Computed values

We ran r2SCAN on an O atom (bonded to 1 In, 1 Ga and 1 Zn; 2.99 Å from the defect) at interstitial H (charge -1; as H on metal; nearest metals Zn at 1.7 Å, Zn at 1.7 Å, Ga at 3.3 Å, Zn at 3.5 Å and In at 3.7 Å) in a-InGaZnO₄ (low density, 5.53 g/cc) (remark: such values missed their lab check; a learned potential made the glass; usually not the lowest form at this charge) and found that its ¹⁷O QCC (C_Q) is 4.06 MHz and its EFG tensor asymmetry is 0.36. When the aqueous cleavage of the Ga-O bond of Ga(OH)2(H2O)-OZn(OH)(H2O)2 (a cluster model of an oxide of In, Ga, Zn or Sn, such as IGZO or ITO) by F⁻ (plus 3 explicit H2O, etchant conc. 1 M, route beginning with attachment of the incoming group to the metal) is calculated with ωB97M-V/SMD//B3LYP-D4 (remark: this method missed its lab check; the metal has fewer neighbors than in many solids, so may react far more easily than its film; the metal may hold too few waters; ωB97M-V's barriers on metals are below measured ones; forms with a further bridge, which can be much lower, were left out), the maximum Gibbs energy rise from the reactants or any minimum to a later transition state at 25 °C is 27.8 kJ/mol and the base-10 logarithm of the per-bond Eyring rate in s⁻¹ at 25 °C and an etchant concentration of 1 mol L⁻¹ is 7.9. When an In atom (bonded to 5 O at 2.07 to 2.32 Å) in amorphous indium gallium zinc oxide with an atomic ratio of In:Ga:Zn = 3:1:2 (non-defective cell, melt-quench realization 3) is calculated with r²SCAN with semicore states (remark: such values missed their lab check, which had only other elements; a learned potential made the glass), the C_Q(¹¹⁵In) is -254 MHz. We ran rev-vdW-DF2//r²SCAN+rVV10 on the reaction [C5H13O2Si]* + Mo(cht)(CO)3 → [C5H13O2Si]Mo(cht)(CO)2* + CO (Mo(cht)(CO)3 = tricarbonyl(cycloheptatriene)molybdenum) at a full inhibitor layer of trimethoxy(propyl)silane (bound by Si(nPr)(OMe)3 + H* → SiC5H13O2* + CH4O; 2.8 per nm²), less one molecule per cell, on amorphous SiO₂ with 4.1 OH/nm² (1.45 nm² of surface per supercell) (remark: not checked against measurements; from a constrained structure, not a true saddle; one patch of a glass that a learned potential made; the constraint may raise the top; the slab has a lower form) and found that its transition-state energy relative to the separated reactants is 1.31 eV and its reaction barrier from the adsorbed state is 2.18 eV. When the point defect Ga(N) in alpha-GaN (net magnetization 1 μB (q = +3), 2 μB (q = +2), metastable geometry for q = +2) is calculated with DD-r²SCAN (remark: one charge is never the lowest (negative U); such values missed their lab check), the reorganisation energy λ for q = +3, starting at the q = +2 equilibrium geometry is 0.85 eV and the reorganisation energy λ for q = +2, starting at the q = +3 equilibrium geometry is 1.49 eV. We ran r²SCAN+rVV10//rev-vdW-DF2 on RuOF* on B-precovered Ru(0001), 23.6 B nm⁻² (slab area 1.02 × 10⁻¹⁴ cm² per cell) (remark: the same calculation in rev-vdW-DF2 missed its lab check on clean surfaces; a pose with a barely broken bond is lower; an adsorbed state may be short-lived; the layer has a lower arrangement that the search missed; the search may have missed a lower arrangement of the layer; may be bound too weakly, as this method favours another spin) and found that its energy of adsorption (negative = exothermic) is -7.07 eV and its ΔE_ads relative to the clean surface (positive = weaker adsorption) is -1.78 eV. When the gas-phase reaction AlHBr2 → AlBr + HBr is calculated with r²SCAN-D4//PBE0-D3(BJ) (remark: the same calculation in ωB97M-V missed its lab check), the molar reaction enthalpy at 298 K is 229.4 kJ/mol. When CH₃F(ads) → CH₃(ads) + F(ads) on the Rh(211) surface is calculated with optB88-vdW//rev-vdW-DF2 (remark: not checked against measurements), the surface reaction energy ΔE, each adsorbate in its own cell is -1.09 eV. We ran r²SCAN+rVV10 on the band of the bend of SiH bonded to two Ge and Si (2 modes per cell) at the reacting site after the step SiH4(g) → SiH3* + H* (at the two atoms of one dimer (bare Si and bare Si)) on clean Si0.25Ge0.75(001)-2×1 (computational cell 2.5 nm² in area) (remark: the product may have lower forms) and found that its ω_harm (intensity-weighted mean) is 611 cm^-1 and its ω_harm (D in place of H) is 462 cm^-1. We ran DD-r²SCAN on B on Si's site next to interstitial F in 4H-SiC in P63mc (in its lowest form at each charge) (remark: not checked against measurements) and found that its defect relaxation volume for q = 0 is 4.0 Å^3, its slope of the defect formation energy versus biaxial strain in the (001) plane (tensile positive) for charge state 0 is 160 meV/%, its dE_f/dε for uniaxial stress ∥ [100] (ε > 0 in tension, q = 0, min. over orientations) is 54 meV/% and its dE_f/dε for uniaxial stress ∥ [100] (ε > 0 in tension, q = 0, max. over orientations) is 75 meV/%. When the point defect In(Ti) in anatase (TiO₂) is calculated with r²SCAN with HSE06 band edges (remark: this method missed its lab check on levels), the zero-phonon line (ZPL) for electron capture at q = 0 is 2.78 eV, the structural relaxation energy after a defect of charge 0 captures an electron is 1.08 eV, the average phonon energy for electron capture in charge state 0 is 59 meV, the lower bound on the Huang–Rhys factor S for electron capture in charge state 0 is 18.3, the classical barrier for electron capture by multiphonon emission at a center of charge 0 is 0.68 eV and the emission bandwidth at 300 K for electron capture by a center of charge 0 is 0.66 eV. When the aqueous complexation of [Cu(NH₃)₂(H₂O)₄]²⁺ by NH₃ yielding [Cu(NH₃)₃(H₂O)₂]²⁺ + 2 H₂O is calculated with ωB97M-V/SMD//B3LYP-D4 with 12 explicit outer waters (remark: this method missed its lab check; the method's mean absolute error on like measurements is 1.8 log units), the lg K for complex formation at 25 °C is 4.6 and the standard-state reaction Gibbs free energy (25 °C) is -26.4 kJ/mol. When the polar Pca2₁ phase of Hf₀.₅Zr₀.₅O₂ with 12.5 cat.% Ga and compensating vacancies on 3.12% of O sites ((001) growth plane, +2% biaxial strain, disorder represented by a single quasi-random Hf₁₄Zr₁₄Ga₄O₆₂ supercell) is calculated with r²SCAN+rVV10 (remark: the polar phase is strongly distorted), the average Born effective charge of Ga is 3.42 e, the average Born effective charge of Hf is 5.15 e, the average Born effective charge of Zr is 5.24 e and the average Born effective charge of O is -2.57 e. When a C atom (bonded to 2 F, and to 2 Si of the surface) of intact adsorbed CF2 on clean Si(100)-p(2×2) surface with asymmetric dimers (surface coverage 0.85 nm⁻²) is calculated with PBEsol ΔSCF on r²SCAN+rVV10 geometries, the C 1s XPS binding energy referred to the vacuum level of the surface before adsorption and calibrated to a single measured peak is 292.41 eV. When O substituting for one Al atom in the top layer of Al/Ir-terminated IrAl(110) (off-site relaxation of O) is calculated with r²SCAN+rVV10 on rescaled rev-vdW-DF2 geometries (remark: the same calculation in rev-vdW-DF2 missed its lab check on pure metals; reference state: a whole plane shifted sideways, so it may depend on the slab's size), the E_seg (vs. equivalent site 4.4 Å deep, negative when this site is preferred) is -2.55 eV. We ran scalar-relativistic LDA on an isolated pair of neutral Si and Rh atoms (lowest electronic state found, relative to the separate atoms) (remark: not checked against measurements) and found that its two-body interaction energy at 1.1 Å separation is 54.78 eV, its two-body interaction energy at 1.2 Å separation is 31.21 eV, its two-body interaction energy at 1.3 Å separation is 16.69 eV, its two-body interaction energy at 1.4 Å separation is 7.614 eV, its two-body interaction energy at 1.5 Å separation is 1.895 eV and its two-body interaction energy at 1.6 Å separation is -1.689 eV.